HfO2(001) (monoclinic, fluorinated, bridging F: 7.6 nm⁻²), N atom (bonded to N, and to Hf of the surface) of intact adsorbed N2, adsorption density 0.95 nm⁻² by HSE06 ΔSCF on r²SCAN+rVV10 geometries (remark: its lab check passed, but had no case like this; one of several forms of this termination; the surface is metastable, as it has a lower form; less sure, as electrons probably drifted into a level that the hole pulls down) → E_B(N 1s) (adsorbate-free surface E_vac = 0, calibrated to one experimental line) 409.32 eV